DFT results

Calculations on an Ag substitutional on In in indium mononitride (1 in 18) with PET-OMat-S (machine-learned potential) yield a substitutional energy of 3.88 eV. Calculations on a Pt substitutional on Fe (site 1 of 4) in Sc3Fe8Ga in #8 (1 in 24) with GAM (remark: doubtful: it includes the strain energy of another functional's geometry) yield a substitutional energy of -1.31 eV. With DFT-r2SCAN, we obtain for a vanadium substitutional on Sn in SrSnS3 in #148 (1 in 6) a substitutional energy of -1.14 eV. Calculations on an Al substitutional on Zn in Ni4Cu3Zn in #139 (1 in 4) with MACE-MPA-0 (machine-learned potential) yield a substitutional energy of -1.21 eV. Calculations on a Bi substitutional on Mo (site 1 of 2) in Mo2VSnS8 in #156 (1 in 6) with r2SCAN+rVV10 yield a substitutional energy of 4.54 eV. With DFT-HSE06, we obtain for a Ge substitutional on Sn in La4SnSb2 in #122 (1 in 4) a substitutional energy of -0.01 eV. Calculations on Mo substituting for V in CsVCl6 in F-43m (1 in 4) with DFT-r2SCAN yield a substitutional energy of 0.91 eV. With r2SCAN+D4, we obtain for a S substitutional on P (site 3 of 7) in Ga6Al2NP7 in #160 (1 in 21) a substitutional energy of 0.14 eV. Calculations on Al substituting for Ga in Pd5GaP in P4/mmm (1 in 4) with PET-OMat-S (machine-learned potential) yield a substitutional energy of -0.63 eV. With PBEsol+D3(BJ), we obtain for a Sn substitutional on Ga (next to 3 As and 1 P) in Ga3Al3P2As4 in #25 (1 in 6) (remark: doubtful: it includes the strain energy of another functional's geometry) a substitutional energy of 1.37 eV. Calculations on a vanadium substitutional on Nb in niobium digermanide in #153 (1 in 9) with vdW-DF3-opt1 (remark: doubtful: it includes the strain energy of another functional's geometry) yield a substitutional energy of 0.69 eV. With SevenNet-l3i5 (machine-learned potential), we obtain for Ga substituting for Al (13-fold site) in Mn2FeAl3 in P4/mmm (1 in 12) a substitutional energy of 0.38 eV. Calculations on a Hg substitutional on Al in trititanium aluminide in #223 (1 in 8) with DFT-HSE06 (remark: doubtful: it includes the strain energy of another functional's geometry) yield a substitutional energy of 0.21 eV. With DFT-PBEsol, we obtain for Ag substituting for Rh in Sc4RhNi2Zn in R-3m (1 in 4) a substitutional energy of 1.65 eV. Calculations on W substituting for Nb in Rb2NbSeCl5 in I4mm (1 in 4) with DFT-r2SCAN yield a substitutional energy of 2.43 eV. With DFT-PBEsol, we obtain for a Sb substitutional on Cu in Cu3Sn in #194 (1 in 18) (remark: doubtful) a substitutional energy of 1.74 eV.